PBEsol predicts that a single Rh adatom on β-Si3N4(0001) with 6.0 Si-H and 6.0 NH per nm² (including any reaction with the surface) (remark: the same calculation in r2SCAN+rVV10 missed its lab check; it reacts with the surface, and a lower structure may well be missing) has a binding energy against the free atom (positive if bound) of 3.75 eV.
RPBE on rescaled rev-vdW-DF2 geometries gives a single Al dopant replacing a host atom 4.4 Å under the Ru(10-11) surface (remark: the same calculation in rev-vdW-DF2 missed its lab check on pure metals) a substitution energy (Al taken from solid Al, Ru returned to solid Ru) of -0.70 eV.
r2SCAN gives an O atom (bonded to 1 Ga and 3 Zn; 2.77 Å from the defect) at an O vacancy holding one H (charge +1; as H on metal; the missing O was bonded to 1 In, 1 Ga and 1 Zn; nearest metals Ga at 1.5 Å, Zn at 2.4 Å, In at 3.3 Å, Zn at 3.4 Å and Zn at 3.4 Å) in low-density a-InGaZnO4 (ρ = 5.24 g/cm³) (remark: not checked against measurements; a learned potential made the glass; without the cell's charged background, about 0.2 eV higher per unit of positive charge; with the core hole its sign may differ) an initial-state O 1s binding-energy shift (relative to its element's mean in the defect-free film) of 0.45 eV and an initial-state O 1s binding-energy shift (relative to the same atom without the defect) of 0.34 eV.
r2SCAN ΔSCF on r2SCAN+rVV10 geometries gives an O atom (bonded to C; the higher in binding energy of 2 such; one of 2 alike) of gaseous pentacarbonyliron (Fe(CO)5) (isolated molecule) a core-level O 1s binding energy (from the vacuum level, calibrated to one measured line) of 540.36 eV, a core-level O 1s binding-energy shift (relative to O bonded to 2 H in gaseous H2O) of 0.47 eV, an initial-state part of the O 1s shift (relative to O bonded to 2 H in gaseous H2O) of 2.76 eV and a final-state (screening) part of the O 1s shift (relative to O bonded to 2 H in gaseous H2O) of -2.29 eV.
r2SCAN predicts that Ge (Fd-3m) with Sn on 1.85% of the Ge sites (8.1×10²⁰ cm⁻³) (periodic array of neutral dopants, at the undoped r2SCAN lattice) (remark: not checked against measurements) has a computed change in the band gap from the dopants' lattice strain alone of -0.031 eV.
r2SCAN + Boltzmann transport with a constant mean free path gives LuAu3Al7 (R-3c) (r2SCAN-optimized geometry) (remark: not checked against measurements) a transverse orbital magnetoresistance Δρ/ρ (averaged over three axes, with field times mean free path at 100 T nm) of 2.4 %, a transverse orbital magnetoresistance Δρ/ρ (averaged over three axes, with field times mean free path at 1000 T nm) of 53 %, a longitudinal orbital magnetoresistance Δρ/ρ (averaged over three axes, with field times mean free path at 100 T nm) of 1.5 % and a longitudinal orbital magnetoresistance Δρ/ρ (averaged over three axes, with field times mean free path at 1000 T nm) of 31 %.
B3LYP-D4/C-PCM gives ethylenediamine-mediated aqueous Si–N bond hydrolysis in the Si(NH2)3-N(SiH3)2 cluster model of SiN_x (extra explicit waters: 3, etchant: 1 M, mechanism: associative) (remark: this method missed its lab check; probably overstates the barrier, as another protonated group would leave first; ωB97M-V's Si-N barriers are far below those from measured etch rates) a Gibbs energy rise at 25 °C (between the two points that set ωB97M-V's barrier) of 74.8 kJ/mol.
B2GP-PLYP-D3(BJ)//ωB97X-D3(BJ) predicts that the gas-phase dissociative electron attachment e⁻ + (COF)2 → FCO⁻ (much stretched) + FCO (parent molecule: oxalyl fluoride) (remark: not checked against measurements) has a thermochemical threshold energy at 0 K of 1.24 eV.
harmonic transition-state theory on RPBE//rev-vdW-DF2 predicts that the decomposition of chemisorbed or physisorbed CH2C to surface-bound CHC and H on N/Ti-terminated TiN(100) has a log10 of the forward rate constant in s⁻¹ (200 °C) of 0.6, a log10 of the forward rate constant in s⁻¹ (300 °C) of 3.0, a log10 of the forward rate constant in s⁻¹ (400 °C) of 4.6 and a log10 of the backward rate constant in s⁻¹ (300 °C, per site at unit coverages) of 5.4.
LC-ωPBE-D3(BJ)/SMD//B3LYP-D4 with no outer waters predicts that the binding of the C2H3O2⁻ anion to [In(C2H3O2)(H2O)5]²⁺ yielding [In(C2H3O2)2(H2O)4]⁺ + H2O in water (ligand, in any protonation state: acetate) (remark: the same calculation in ωB97M-V/SMD missed its lab check; the method's mean absolute error on like measurements is 8.8 log units) has a log10 of the binding constant at 25 °C of 9.9.
r2SCAN+rVV10//rev-vdW-DF2 predicts that loss of one I atom from adsorbed SiCl2I2 to the surface, forming SiCl2I* and I*, on Si-terminated NbSi2(10-12) (remark: the same calculation in rev-vdW-DF2 missed its lab check; the saddle is mainly another motion than the bond's breaking) has an activation barrier from the adsorbed reactant of 0.21 eV and an energy of the transition state relative to the gas-phase reactant of -0.47 eV.
transition-state theory on optB88-vdW//r2SCAN+rVV10 predicts that H2O adsorbed on a full inhibitor layer of (diethylamino)trimethylsilane (bound by SiMe3(NEt2) + H* → SiC3H9* + C4H11N; 2.5 per nm²) on amorphous HfO2 with 6.7 OH per nm² (1.19 nm² cell) (remark: r2SCAN+rVV10 missed its lab check on layers' densities and losses; one patch of a glass that a learned potential made) has a Arrhenius activation energy of molecular desorption (250 °C) of 0.71 eV, a log10 of the rate constant of molecular desorption in s⁻¹ (150 °C) of 7.4, a log10 of the rate constant of molecular desorption in s⁻¹ (250 °C) of 9.1, a log10 of the rate constant of molecular desorption in s⁻¹ (350 °C) of 10.2 and a log10 of the rate constant of molecular desorption in s⁻¹ (450 °C) of 10.9.